According to HSEsol, wurtzite InN (space group P6₃mc) (at 4.5 GPa) has a calculated bandgap of 0.80 eV. In the lab, InN (P63mc) at ambient pressure shows a band gap of 0.7 eV (300 K, direct).